formula; symmetry; system; functional; result
magnesium cadmium sulfide Mg2CdS3; No. 36; temperature: 600, bands: hse06, carriers: electrons, doping: 19; AMSET without the carriers' screening of phonons (r2SCAN's bands fitted to HSE06's, with spin-orbit coupling); "electron mobility at 600 K (AMSET) 39 cm2/V·s; electron mobility μe at 600 K along the second-highest-mobility axis (AMSET) 39 cm2/V·s; ratio of POP to total scattering rate for electrons in the pristine crystal at T = 600 K 93 %; 1/τ_POP (electrons, pure crystal, 600 K) 148.9 per ps; AMSET carrier mobility at an n-type doping level of 10¹⁹ cm⁻³ and T = 600 K 31 cm2/V·s; AMSET n-type conductivity at 600 K for n = 10¹⁹ cm⁻³ 49 S/cm"
ordered MoSe0.5S1.5; No. 156; -; AMSET without the carriers' screening of phonons (r2SCAN's bands fitted to HSE06's, with spin-orbit coupling); "electron mobility at 600 K (AMSET) 150 cm2/V·s; n-type PF_max at 600 K calculated with AMSET 43.6 μW/(cm K²); AMSET-predicted Seebeck coefficient α at 600 K for 10¹⁹ cm⁻³ electron doping -425 μV/K; zT_max (n-type, 600 K, assumed κ_lat) 1.58; electron mobility μe at 600 K along the second-highest-mobility axis (AMSET) 219 cm2/V·s; 1/τ_POP (electrons, pure crystal, 600 K) 4.2 per ps"